Computed values

Task: estimate the r2SCAN+rVV10 result for the (100) surface of BaSnI4 (C2/m).
Answer: ionisation potential from a semi-local functional 6.22 eV and χ (semilocal DFT) 3.78 eV

Q: What does r2SCAN+rVV10 give for the (010) surface of Ga2Te2Se (Imm2)?
A: The ionisation potential from a semi-local functional is 5.50 eV and the χ (semilocal DFT) is 4.24 eV.